Computed values

Task: estimate the HSE06 result for Zn on Ga's site in wurtzite GaN in P63mc (charge 0, spin 1/2, about Cs symmetry, nucleus: Ga with 4 N at 1.93 to 1.96 Å, 5.0 Å from the atom with the most spin, mean of 2 alike) (remark: the isotropic part lacks core polarization).
Answer: principal ⁶⁹Ga hyperfine value (smallest in size) -17.1 MHz, principal ⁶⁹Ga hyperfine value (middle in size) -26.0 MHz and principal ⁶⁹Ga hyperfine value (largest in size) -27.0 MHz

Task: estimate the r²SCAN+rVV10 result for a full inhibitor layer of 1,3-dimethylimidazol-2-ylidene (bound by IMe → C5H7N2* + ½ H2) on bare Cu(111) (1.48 nm² cell, 3.4 molecules per nm²) (remark: this method missed its lab check on layers' densities and losses).
Answer: mean reaction energy per molecule -1.02 eV and reaction energy of putting back the most weakly held molecule -0.71 eV

Task: estimate the r²SCAN+rVV10 result for the reaction OH* + Si(OH)(OtBu)3 → C12H27O4Si* + H2O (Si(OH)(OtBu)3 = tris(tert-butoxy)(hydroxy)silane) on a-SiO₂ with an OH site density of 4.1 sites/nm² (1.45 nm² supercell) (remark: one patch of a glass that a learned potential made; the slab has a lower form).
Answer: length of the new Si-O bond in the product 1.61 Å

Q: What does r²SCAN-D4//ωB97X-D3(BJ) give for gaseous CF3CH2OH (name: 2,2,2-trifluoroethanol) (remark: this method's mean absolute error is over its lab check's limit)?
A: The vertical ionization energy is 11.26 eV.